Calculated properties

CH₃C(CH)N(ads) on hex. MoSi₂(101̄1) (Si-term.); rev-vdW-DF2; C-N bond length within the adsorbate 1.36 Å